Computed values

r²SCAN run on Mn5Si3-type Y5Si3 (11-22) surface finished: specific surface energy = 1.25 J m⁻²
r²SCAN+rVV10 run on R3m MoS2(0001) on P-4m2 AlInP2(112) [zincblende (110)] finished: work of separation = 0.263 J m⁻², shortest film–substrate distance = 3.29 Å, interfacial dipole = 0.0681 eV
r²SCAN+rVV10 run on fcc Pd(111) on a tetragonal CdAs2(100) substrate, coincidence cell 2 (remark: this method failed a lab check: work of separation) finished: work of separation = 2.04 J m⁻²
r²SCAN+rVV10 with HSE06 band edges run on tetragonal Sn(110)/cubic FeSi(110) interface (remark: this method failed a lab check: a barrier's change between two metals on one substrate) finished: φ_Bn = 0.783 eV, φ_Bp = 0.673 eV